Simulation summary

With HSE06 hybrid DFT, we obtain for Mg6Ge2C3 (Immm, orthorhombic) a computed minimum vertical gap between the valence and conduction bands of 0.86 eV and a volumetric mass density of 2.69 g/cm3.
With r2SCAN+rVV10, we obtain for Ba4SrSn5O15 (P4/mmm) a volume per atom of 13.8 Å³/atom.
With r2SCAN meta-GGA, we obtain for the (103) surface of PaTa2B3O12 (I41/amd) a VBM depth below vacuum of 7.19 eV.
Calculations on Cu2Ga2SeS3 (C2) with r2SCAN meta-GGA yield a volumetric mass density of 4.74 g/cm3, an energy above the convex hull of competing phases of 5 meV atom⁻¹ and a cohesive energy of the solid of 3.78 eV per atom.
Calculations on Bi2VTe4 (R-3m, rhombohedral) with r2SCAN+rVV10 yield a bulk modulus B of 34 GPa.
With r2SCAN meta-GGA, we obtain for CoAl5Te3O18 (Cmm2, orthorhombic) a volumetric mass density of 5.53 g/cm3, an energy above the convex hull of competing phases of 0 meV atom⁻¹ and a cohesive energy of the solid of 5.17 eV per atom.
With r2SCAN meta-GGA, we obtain for La6RhO12 (R-3, rhombohedral) a volumetric mass density of 6.18 g/cm3, an energy above the convex hull of competing phases of 45 meV atom⁻¹ and a cohesive energy of the solid of 6.39 eV per atom.
Calculations on HfP2O6 (Pa-3, cubic) with HSE06 hybrid DFT yield a computed minimum vertical gap between the valence and conduction bands of 6.52 eV and a computed band gap including spin-orbit coupling of 6.48 eV.
With r2SCAN meta-GGA, we obtain for a (1 1 1)-oriented GdFeNi2Cu2 surface (Cmmm, orthorhombic) a surface energy γ of 1.85 J m⁻².
Calculations on yttrium arsenate (YAsO4) (P21/c, monoclinic) with r2SCAN meta-GGA yield a ΔH_f of -2.57 eV per atom.
With r2SCAN meta-GGA, we obtain for Cr2AlSi3 (P4mm) a bulk modulus B of 189 GPa.
With r2SCAN+rVV10, we obtain for CrSiS3 (C2/m, monoclinic) a volumetric mass density of 3.10 g/cm3, an energy above the convex hull of competing phases of 24 meV atom⁻¹ and a cohesive energy of the solid of 4.39 eV per atom.
Calculations on Bi2OF3 (Pn-3m, cubic) with r2SCAN+rVV10, from the Fermi surface yield a directionally averaged Drude plasma energy of 3.15 eV.
With r2SCAN meta-GGA, we obtain for Sb2O3F3 (R32, rhombohedral) a bulk modulus B of 43 GPa.
Calculations on YCu3Sc2S6 (P31m, trigonal) with at 0 K, r2SCAN yield a maximum clamped Pockels coefficient r^S of 4.68 pm/V, a clamped Pockels figure of merit n³r maximised over direction of 121.6 pm/V and a highest ratio of constant-strain n³r to relative permittivity along the field of 10.48 pm/V.
Calculations on NaHg2InTe4 (I-4) with r2SCAN meta-GGA yield a volumetric mass density of 5.92 g/cm3, an energy above the convex hull of competing phases of 30 meV atom⁻¹ and a cohesive energy of the solid of 2.13 eV per atom.